Substitutional oxygen on the fluorine site in Hg3S2F2 (I2_13) (6.25% O) was studied in r²SCAN, where its net spin moment of the cell equals 1 μB and its largest spin moment on one atom equals 0.560 μB.
A neutral Pt vacancy (site 1 of 3) in Sr2Pt4AlSi3 (P-4m2) (30-atom cell, from the pure elements) was studied in rev-vdW-DF2 (remark: doubtful: it includes the strain energy of another functional's geometry), where its defect formation energy equals 1.71 eV.
The (100) surface plane of LaRhNiSnAs (P4/nmm) (4.3 Å film) was studied in vdW-DF-cx, where its density of states within about 0.2 eV of the Fermi level equals 0.708 states/eV per atom.
Substitutional gold on the silver site (next to 10 Ag and 2 Pd) in Pd2Ag7 (P-31m) (1 in 21) was studied in HSE (remark: doubtful: it includes the strain energy of another functional's geometry), where its substitution energy equals -0.17 eV.
Substitutional potassium on the rubidium site in RbMgCrF6 (P312) (25% K) was studied in r²SCAN, where its net spin moment of the cell equals 12 μB and its largest spin moment on one atom equals 2.555 μB.
A neutral selenium-on-niobium antisite defect in Na3NbS2Se2 (Fmm2) (32-atom cell, from the pure elements) was studied in r2SCAN+rVV10 (remark: doubtful: it includes the strain energy of another functional's geometry), where its defect formation energy equals 4.57 eV.
The (10-10) surface plane of Zr2VC (P6_3/mmc) (11.1 Å film) was studied in r²SCAN (remark: doubtful: the cells may differ in a second way, such as a distortion that only some of them made, so their differences needn't come from the stated change), where its net moment equals 0.06 μB/atom.
Within GGA-PBEsol, BaIr4Si4 (I4/m) is found to have an energy of formation of -0.77 eV/atom.
Within r²SCAN, the (010) surface of MgHg4Te5 (R3m) (6.9 Å film) is found to have a mean distance to the nearest neighbour of 2.782 Å and a shortest distance between two atoms of 2.739 Å.
Within TM, Cr3W (C2/m) is found to have a density of states within about 0.4 eV of the Fermi level of 0.719 states/eV per atom.
When TiO2 (phase not stated) is measured, the band gap is 3.0 eV (bulk). TiO2 (P3_121) was studied in vdW-DF-C09, where its calculated widest gap near the Fermi level equals 3.430 eV and its calculated gap between filled and empty levels equals 3.430 eV.
Within GGA-PBEsol, a (110) surface slab of PdNi2Zn3 (about 8 Å thick, with Pt for the outermost Ni) is found to have a mean distance to the nearest neighbour of 2.511 Å, a height between the outermost atoms of 6.623 Å and a distance from a replaced site to the nearest atom of the rest of the film of 2.514 Å.
Within rev-vdW-DF2, the (010) surface plane of AgCuO2 (P2_1/c) (9.8 Å film) is found to have a calculated band gap of 0.00 eV.
Within r²SCAN, substitutional bismuth on the iron site (next to 8 Fe) in Fe11Si5 (Pm-3m) (1 in 22) is found to have a lattice constant a of 5.588 Å, a mean distance from the doped site to its 8 nearest neighbours of 2.489 Å and a change in volume per atom of 2.833 %.
Within GGA-PBEsol, a neutral Sb vacancy (site 4 of 4) in In5AlAs2Sb4 (P1) (36-atom cell, from the pure elements) (remark: doubtful) is found to have a defect formation energy of 2.50 eV.
Within GGA-PBEsol, the (110) surface plane of Ti2NbIn (P4/mmm) (4.7 Å film) is found to have a surface energy of 1.87 J/m2.